| formula | symmetry | case | functional | remark | result |
|---|---|---|---|---|---|
| Ni | - | vacancy-mediated germanium diffusion on the nickel sublattice, path: the lowest for long-range travel | RPBE | this method missed its lab check | ΔVm (> 0 if the migration barrier rises under compression) 2.0 Å3; strain derivative of the migration barrier for biaxial strain in the (111) plane (tensile positive), minimum over orientations -37 meV/%; highest slope of migration energy vs. tensile biaxial strain in the (111) plane among hop orientations -19 meV/%; (∂Em/∂ε)_min over orientations, uniaxial stress along [100], tension positive -72 meV/%; largest (most positive) strain coefficient of the migration energy among orientations, under uniaxial tension along [100] 26 meV/% |
| zinc-blende InP | F-43m | K migration by the interstitial mechanism, path: the lowest for long-range travel, charge +1 | HSE06 hybrid DFT | the same calculation in r2SCAN missed its lab check | ΔVm (> 0 if the migration barrier rises under compression) 6.5 Å3; rate of change of the diffusion barrier with equibiaxial tensile strain in the (001) plane -26 meV/%; (∂Em/∂ε)_min over orientations, uniaxial stress along [110], tension positive -60 meV/%; largest (most positive) strain coefficient of the migration energy among orientations, under uniaxial tension along [110] 34 meV/% |
| C | Fd-3m | N migration by the vacancy mechanism, path: the lowest for long-range travel, on C's site, paired with a vacancy of C, charge -1 | HSE06 hybrid DFT | a change of spin could lower the barrier; a rival form or path lies close; the same calculation in r2SCAN missed its lab check | ΔVm (> 0 if the migration barrier rises under compression) 0.1 Å3; strain derivative of the migration barrier for biaxial strain in the (001) plane (tensile positive), minimum over orientations -175 meV/%; highest slope of migration energy vs. tensile biaxial strain in the (001) plane among hop orientations 82 meV/%; (∂Em/∂ε)_min over orientations, uniaxial stress along [110], tension positive -343 meV/%; largest (most positive) strain coefficient of the migration energy among orientations, under uniaxial tension along [110] 169 meV/% |
| Ag | - | vacancy-mediated tin diffusion on the silver sublattice, path: the lowest for long-range travel | r2SCAN meta-GGA | a rival form or path lies close; the same calculation in PBEsol missed its lab check | ΔVm (> 0 if the migration barrier rises under compression) 3.2 Å3; strain derivative of the migration barrier for biaxial strain in the (111) plane (tensile positive), minimum over orientations -26 meV/%; highest slope of migration energy vs. tensile biaxial strain in the (111) plane among hop orientations -19 meV/%; (∂Em/∂ε)_min over orientations, uniaxial stress along [100], tension positive -54 meV/%; largest (most positive) strain coefficient of the migration energy among orientations, under uniaxial tension along [100] 23 meV/% |
| anatase (TiO2) | - | nickel hopping between interstitial positions, path: the lowest for long-range travel, charge +2 | r2SCAN meta-GGA | a rival form or path lies close; not checked against measurements | ΔVm (> 0 if the migration barrier rises under compression) 1.6 Å3 |
| zinc-blende ZnS | F-43m | Si migration by the interstitial mechanism, path: the lowest for long-range travel, charge 0 | DFT (PBEsol) | a rival form or path lies close; a doubtful electronic state; not checked against measurements | ΔVm (> 0 if the migration barrier rises under compression) -1.8 Å3; strain derivative of the migration barrier for biaxial strain in the (001) plane (tensile positive), minimum over orientations -3 meV/%; highest slope of migration energy vs. tensile biaxial strain in the (001) plane among hop orientations 28 meV/%; (∂Em/∂ε)_min over orientations, uniaxial stress along [110], tension positive -32 meV/%; largest (most positive) strain coefficient of the migration energy among orientations, under uniaxial tension along [110] 60 meV/% |
| zinc-blende GaP | F-43m | Sn migration by the interstitial mechanism, path: the lowest for long-range travel, charge +2 | r2SCAN meta-GGA | a rival form or path lies close; not checked against measurements | ΔVm (> 0 if the migration barrier rises under compression) -0.5 Å3; strain derivative of the migration barrier for biaxial strain in the (001) plane (tensile positive), minimum over orientations -19 meV/%; highest slope of migration energy vs. tensile biaxial strain in the (001) plane among hop orientations 48 meV/%; (∂Em/∂ε)_min over orientations, uniaxial stress along [110], tension positive -16 meV/%; largest (most positive) strain coefficient of the migration energy among orientations, under uniaxial tension along [110] 45 meV/% |
| rutile SnO2 | P42/mnm, No. 136 | vacancy-mediated sulfur diffusion on the oxygen sublattice, path: the lowest for long-range travel along one line, charge +2 | DFT (PBEsol) | a rival form or path lies close; not checked against measurements | ΔVm (> 0 if the migration barrier rises under compression) -0.8 Å3; rate of change of the diffusion barrier with equibiaxial tensile strain in the (001) plane 76 meV/%; (∂Em/∂ε)_min over orientations, uniaxial stress along [100], tension positive -60 meV/%; largest (most positive) strain coefficient of the migration energy among orientations, under uniaxial tension along [100] 90 meV/% |